Calculations on a two-dimensional structure of CdI2 (cadmium(II) iodide) with DFT (PBE) yield an ionization energy of 6.23 eV.
With PET-OMat-S (machine-learned potential), we obtain for a two-dimensional structure of GaS (gallium(II) sulfide) a mean in-plane Young's modulus of the sheet of 75.11 N/m.
Calculations on HfZr3O8 [I-42m, No. 121] ((110) in-plane biaxial strain of +0.8%) with DFT (PBE) yield an energy relative to the unstrained cell of 0.885 meV/atom and a mean in-plane stress, positive in tension of 1.681 GPa.
With PBEsol+D3, we obtain for MgSiN2 (magnesium silicon nitride) [P3m1, No. 156] (remark: doubtful: it includes the strain energy of another functional's geometry) a formation energy of -0.98 eV/atom.
With CHGNet 0.3.0 (machine-learned potential), we obtain for Mn2NiO3 [P-3m1, No. 164] (-1.6% [0001] uniaxial strain) a volume of 10.7 Å³/atom.
Calculations on Pb2ZnSe2Te [Immm, No. 71] with r2SCAN meta-GGA yield a density of states within about 0.2 eV of the Fermi level of 0.057 states/eV per atom.
Calculations on a sheet of BiSb5Se3Te6 (+1.5% uniaxial strain along a shortest lattice vector, other dimensions held) with DFT (PBEsol) yield a mean distance to the nearest neighbour of 2.974 Å, a height between the outermost atoms of 7.050 Å, a shortest distance from Se to its first shell of neighbours of 2.991 Å and a longest distance from Se to its first shell of neighbours of 3.047 Å.
With r2SCAN meta-GGA, we obtain for Ga2GeSiO7 [Cm] a volume of 11.0 Å³/atom.